Calculated properties

With Boltzmann equation in r2SCAN+rVV10, we obtain for magnesium beryllium sulfide (MgBe2S3) (Cc) an off-diagonal fraction κ_OD/κ_L at 300 K (BTE, r2SCAN) of 0.89 %, a max-to-min anisotropy ratio of the phonon thermal conductivity at 300 K from r²SCAN BTE calculations of 1.14, a vdW-corrected r2SCAN phonon thermal conductivity κ_ph in the direction of poorest heat conduction at 300 K of 19.8 W/(m·K), a mean relative phonon linewidth at 300 K (BTE, r2SCAN) of 0.68 % and an orientation-averaged phonon thermal conductivity at 300 K from r²SCAN Boltzmann transport calculations of 20.75 W/(m·K).
With r2SCAN+rVV10, we obtain for copper mercury gallium telluride (CuHg2GaTe4) (Pmn2_1) a rigidity modulus of 19 GPa and an elastic modulus of 49 GPa.
With r2SCAN+rVV10, we obtain for Ra4Ba4PtHf7O24 (P-43m) an E_form of -3.44 eV/atom.
With HSE06+D3, we obtain for SnGe4Te5 (R3m) a volume of 28.3 Å³ per atom.
With r²SCAN, we obtain for a (0001)-oriented surface of hafnium tantalum boride (HfTaB4) (P6/mmm) a surface formation energy of 3.18 J/m^2.
With r2SCAN+U, we obtain for Pt2TiO6 (Pnnm) a r²SCAN+U fraction of the positive part of CTE(300 K) compensated by modes with γ_i < 0 of 0.00 % and an average linear thermal expansivity at T = 300 K from a full QHA calculation with r2SCAN+U of 5.8 ppm/°C.
With linear response in r2SCAN, we obtain for lithium iridium nitride (Li4IrN2) (P6_3/mmc) an electron-phonon coupling parameter λ_el-ph of 0.18.
Calculations on a (301)-oriented surface of yttrium indium silicide (Y2InSi2) (P4/mbm) with r²SCAN yield a surface formation energy of 1.08 J/m^2.
With crystal optics for second-harmonic generation (r2SCAN+rVV10's bands, shifted to HSE06's gap), we obtain for SnP2Se3S3 (R3) (wavelength: 2090) a walk-off angle ρ for the best phase-matched direction at 2090 nm of 10.9 degrees, a birefringence at 2090 nm of 0.581 and a shortest phase-matched second-harmonic wavelength of 874 nm.
With r²SCAN, we obtain for a (10-11)-oriented surface of lithium platinum silicide (Li2PtSi3) (P6_3/mmc) a surface formation energy of 1.15 J/m^2.
Calculations on CdGa2GeAs4 (P2221) with r2SCAN+rVV10 yield a max. principal κ_L (300 K, BTE, r2SCAN) of 10.01 W/(m·K).
Calculations on vanadium boride (V5B6) (Cmmm) with r²SCAN yield a bulk modulus B_0 of 291 GPa.
Calculations on half-Heusler TiPdSb with r²SCAN (remark: the magnetic order is undecided) yield a maximum local magnetic moment of 0.89 μB, a magnetization of 0.00 T, a Fermi-level spin polarization magnitude of 0.00 % and an energy of the lowest non-ferromagnetic order relative to the ferromagnetic state of 0.0 meV per magnetic atom.
Calculations on intermetallic Fe7GaAl4 (P-3m1) with r²SCAN yield a mass density of 6.27 g/cc, a decomposition energy ΔE_d (compound minus competing phases) of 48 meV/atom, a cohesion energy of 4.33 eV/atom and a DOS at E_F of 0.66 per eV per atom.
Calculations on BeSiO3 (Ibam) with HSE yield an E_form of -2.88 eV/atom.
Calculations on indium aluminum antimonide (InAl3Sb4) (P3m1) with r2SCAN with spin-orbit coupling yield a relative weight of the Rashba component in the r2SCAN conduction-band-edge spin texture of 100 %, a single-axis share of the spin texture at the conduction band minimum in r²SCAN of 50 %, an overall uniaxial spin fraction at the conduction band minimum in r²SCAN of 50 % and a valley splitting at the valence band maximum (r2SCAN) of 0.000 meV.